We ran SCAN on cubic RhGaV$_6$ (Pm-3, cubic) and found that its density of states within about 0.2 eV of the Fermi energy is 0.963 states/eV per atom.
We ran vdW-DF2 on monoclinic AlRhCa$_2$O$_6$ (C2/m, monoclinic) and found that its density of states within about 0.2 eV of the Fermi energy is 0.574 states/eV per atom, its spin polarization P close to the Fermi level is -12.53 % and its maximum spin magnetic moment on a single atom is 0.527 μB.
We ran PBEsol+SOC on hexagonal NiCoFe$_6$ (P-6m2, hexagonal) and found that its density of states within about 0.2 eV of the Fermi energy is 1.329 states/eV per atom, its maximum spin magnetic moment on a single atom is 2.482 μB and its largest absolute orbital contribution to an atom's magnetic moment is 0.086 μB.
We ran GGA-PBEsol on tetragonal BiCaBa (P4/nmm, tetragonal) and found that its density of states within about 0.2 eV of the Fermi energy is 1.747 states/eV per atom, its modulus of rigidity (Hill average) is 9.38 GPa, its VRH-averaged elastic modulus E is 25.20 GPa, its C$_{11}$ is 42.43 GPa, its C$_{12}$ is 18.91 GPa and its C$_{13}$ is 17.16 GPa.
When tetragonal AlAu$_3$ (I4/mmm, tetragonal) is calculated with GGA-PBEsol, the density of states within about 0.2 eV of the Fermi energy is 0.298 states/eV per atom and the average electron speed at the Fermi level is 9.352 10⁵ m/s.
When cubic MoMn$_4$Ti (F-43m, cubic) is calculated with GGA-PBEsol (remark: doubtful: the average over energy may be far from the value at the Fermi level itself, and can even change the other way), the density of states within about 0.2 eV of the Fermi energy is 1.599 states/eV per atom.
When orthorhombic PtNb$_2$Ta$_3$ (Cmmm, orthorhombic) is calculated with LAK, the density of states within about 0.2 eV of the Fermi energy is 0.713 states/eV per atom.
We ran GGA-PBEsol on hexagonal SnAg$_3$ (P6$_3$/mmc, hexagonal) (+1.6% equibiaxial strain in (10-10), other strain components zero) (remark: doubtful) and found that its density of states within about 0.2 eV of the Fermi energy is 0.277 states/eV per atom.